| Crystal | System | Functional | Remark | Result |
|---|---|---|---|---|
| N on O's site in amorphous In-Zn oxide (In:Zn = 5:1) | mean over sites | HSE06 (relaxed in HSE06) | a learned potential made the glass; not checked against measurements, and a related check on crystals missed | charge-state transition level (+/0) under the CBM 0.09 eV; charge-state transition level (0/-) under the CBM 0.27 eV |
| interstitial O₂ molecule in a-GaZnO with Ga:Zn = 1:2 | averaged over void-adjacent sites | HISS | a learned potential made the glass; not checked against measurements, and a related check on crystals missed | charge-state transition level (0/2-) under the CBM 1.12 eV; charge-state transition level (0/-) under the CBM 1.15 eV; charge-state transition level (-/2-) under the CBM 1.10 eV |